Calculated properties

PBEsol run on tetragonal Fe₂Co₃Cu₃ (space group P-4m2), uniaxially strained by -2% along [110] finished: unit-cell edge length a = 3.516 Å, c = 7.030 Å, mass density = 9.155 g/cm3, average nearest-neighbor distance ⟨d_NN⟩ = 2.461 Å, shortest Fe–neighbor distance in the first coordination shell = 2.458 Å, longest center-to-vertex distance in the Fe coordination polyhedron = 2.514 Å